{"compound": "the reaction Ru(dmbd)(CO)3(g) + 2 CH3CH(CH3)OH(g) → Ru(s) + 2 CH3C(CH3)O(g) + 2 CH3CCH(g) + 3 HCHO(g)", "system": "dmbd: 2,3-dimethylbutadiene", "method": "CCSD(T) with measured sublimation enthalpies", "reaction enthalpy at 298 K [eV]": 6.56}